BiCaO₃(010) surface [#14], 12.0 Å thick layer
functional: HISS
remark: doubtful: it includes the strain energy of another functional's geometry
surface energy: 0.45 J/m^2

AlAs₂Ga₅Sb₄ [#25], neutral copper in an interstitial position (Cuᵢ), 24-site supercell
functional: r²SCAN+D3(BJ)
theoretical ε(lowest unoccupied) − ε(highest occupied): 0.000 eV